First-principles data

| Formula | Functional | Remark | Reaction energy E_rxn, non-interacting separate adsorbates [eV] |
|---|---|---|---|
| dissociation of adsorbed Al(CH₃)₂I into adsorbed Al(CH₃)₂ and I on Mo(111) | optB88-vdW//rev-vdW-DF2 | this method puts whole depositions too far uphill | -0.46 |
| surface reaction Ru(C₂H₅)* + O* ⟶ Ru(CH₃CH)* + OH* on the Ru(0001) slab | RPBE//rev-vdW-DF2 | this method puts whole depositions too far uphill | 0.82 |